DFT results

When SiSeS (P21/c) (scheme: MBD-FI, parts: layers) is calculated with HSE06+TS, the exfoliation energy in HSE06+TS is 12.3 meV/Å². We ran HSE06+TS (on r2SCAN+rVV10's structures, with its gain from restacking) on Ca5O4(OH)2 (P-3m1, no. 164) (scheme: MBD-FI, parts: layers) and found that its exfoliation energy in HSE06+TS is 82.8 meV/Å².